formula & space group & case & functional & remark & result \\
\hline
D024 TiPt3 & P63/mmc & Na substituting for Pt (site 1 of 2), 8.33% Na & HSE06 & doubtful: the average over energy may be far from the value at the Fermi level itself, and can even change the other way & density of states within about 0.4 eV of the Fermi level 0.294 states/eV per atom \\
WGeAs & C2/m & (010) surface, 9.8 Å film & LDA & doubtful: it includes the strain energy of another functional's geometry & surface energy 2.00 J/m2 \\
B3P2Sb & P3m1 & neutral B-on-P antisite (site 4 of 4), 48-atom cell, from the pure elements & LDA & doubtful: it includes the strain energy of another functional's geometry & formation energy 3.30 eV \\
ScIrBi & F-43m & neutral Sc on the Ir site, 24-atom supercell & r2SCAN & - & density of states within about 0.4 eV of the Fermi level 0.665 states/eV per atom \\
InSnBr3 & R-3 & (11-20) face, 7.8 Å thick & HSE06 & - & theoretical smallest direct gap 2.509 eV \\
LaY4Al2 & R-3m & (10-11) face, 13.5 Å thick & HISS & - & density of states within about 0.2 eV of the Fermi level 0.922 states/eV per atom \\
Mo3VS6Se2 & P-6m2 & neutral Se vacancy, 36-atom cell, from the pure elements & r²SCAN+rVV10 & - & formation energy 1.49 eV \\
ordered ReSe0.5Te1.5 & P-1 & neutral O interstitial defect, vs. pure elements, 36 atoms/cell & optB88-vdW & doubtful: it includes the strain energy of another functional's geometry & formation energy -0.71 eV \\
Ba4InO & I41/a & (001) face, 9.0 Å thick & PBEsol & - & density of states within about 0.2 eV of the Fermi level 1.225 states/eV per atom \\
TaNi6Cu5 & P2/m & (001) surface, 18.4 Å film & r²SCAN+rVV10 & - & work function 4.95 eV \\
ZnSi3O7 & Cc & Ge substituting for Si (site 2 of 3), 1 in 12 & HSE06 & - & theoretical widest gap near the Fermi level 5.942 eV; theoretical gap between filled and empty levels 5.942 eV \\
PdCo2Ta4Se12 & - & neutral Co on the Se site (site 3 of 6) in a sheet, 38-atom supercell & PBEsol & - & net spin moment of the cell 1.006 μB; largest spin moment on one atom 1.093 μB \\
Na2ZrF6 & P-31m & neutral Na vacancy, 27-atom cell & GAM & - & net spin moment of the cell 1 μB; largest spin moment on one atom 0.157 μB \\
Ca3STe2 & P-3m1 & neutral Li interstitial defect, vs. pure elements, 24 atoms/cell & PBEsol & - & formation energy 0.48 eV \\
NaPSe3 & C2/m & (110) surface, 12.0 Å film & HSEsol & - & theoretical band gap 2.25 eV \\
ScTiP & P4/nmm & - & v2-sregTM & - & density of states within about 0.2 eV of the Fermi level 0.901 states/eV per atom \\
Co2Ni3As2 & - & (010)-oriented film, slab thickness of about 11 Å, indexed in the ordered cell, Co atoms nearest the surface replaced with Mn & PBEsol & - & mean distance to the nearest neighbour 2.312 Å; height between the outermost atoms 10.59 Å; distance from a replaced site to the nearest atom of the rest of the film 2.379 Å \\
Y2NiZn & Fm-3m & (110) face, 4.8 Å thick & HSE06 & doubtful & work function 3.24 eV \\
Zr2Ti2VN5 & R-3m & - & PBEsol & doubtful: the cell's symmetry or starting geometry may have kept it from a lower structure & density of states within about 0.4 eV of the Fermi level 0.480 states/eV per atom \\
Y2Sc2Cu4O4Te3Se & I4mm & - & PBEsol & doubtful: the cell and its end members may not have kept one structure & energy of mixing from YScCu2O2Se2 and YScCu2O2Te2 in the P4mm structure 9.360 meV/atom \\
V4PdS8 & I-4m2 & neutral O interstitial defect, 26-atom supercell & BEEF-vdW & - & density of states within about 0.4 eV of the Fermi level 0.579 states/eV per atom; spin polarisation near the Fermi level 18.34 %; net spin moment of the cell 8.367 μB; largest spin moment on one atom 1.298 μB \\
Sr6SiSn2 & P-62m & (10-10) face, 22.4 Å thick & HISS & doubtful: it includes the strain energy of another functional's geometry & surface energy 0.61 J/m2 \\
MgMnVP2O8F2 & P-1 & neutral P vacancy, 30-atom supercell & PBEsol & - & net spin moment of the cell 7 μB \\
MgZn6O7 & Imm2 & neutral O interstitial, vs. pure elements, 28 atoms/cell & HSE06 & doubtful: it includes the strain energy of another functional's geometry & formation energy 1.91 eV \\
Nb & Im-3m & substitutional Pd atom, 1/32 substitution & LDA & doubtful: it includes the strain energy of another functional's geometry & substitution energy -0.75 eV \\
NbW2MoS8 & Pmm2 & - & r²SCAN+D3(BJ) & - & lattice constant a 3.213 Å; lattice constant b 12.20 Å; lattice constant c 5.567 Å \\
CdSn3Se4 & P4/mmm & (110) face, 5.9 Å thick & BLYP & doubtful: it includes the strain energy of another functional's geometry & surface energy 0.06 J/m2 \\
body-centered cubic Sr & - & (111) face, 5.4 Å thick & PBEsol & - & density of states within about 0.2 eV of the Fermi level 1.509 states/eV per atom \\
TiTa2NbC3 & R3m & neutral Ti on the Ta site (site 1 of 2), vs. pure elements, 28 atoms/cell & TPSS & doubtful: it includes the strain energy of another functional's geometry & formation energy -0.62 eV \\
GdSF & P4/nmm & Cl on the S site, 1/8 substitution & r2SCAN & doubtful & net spin moment of the cell 55.81 μB; largest spin moment on one atom 6.960 μB \\
PtPS & P213 & (001) face, 11.6 Å thick & r²SCAN+D3(BJ) & - & surface energy 0.58 J/m2 \\
CaPdMnGe2 & I-4m2 & (100) face, 8.3 Å thick & r2SCAN & - & density of states within about 0.2 eV of the Fermi level 0.529 states/eV per atom; largest spin moment on one atom 3.951 μB \\